ordered Ge₀.₂₅Si₀.₇₅ in P-4m2, no. 115, Ne in an interstitial position (Neᵢ) by DFT-r2SCAN -> binding energy Eb of one inserted Ne atom -2.33 eV, relaxation volume of one Ne interstitial 11.2 Å^3, change in the cell's net magnetic moment due to a single neon interstitial 0.00 μ_B
KGaTe₂(110) slab in I-42d, no. 122 by the study of adsorption in HSE06 (starting from r2SCAN's structures) -> CO adsorption energy (HSE06) -0.12 eV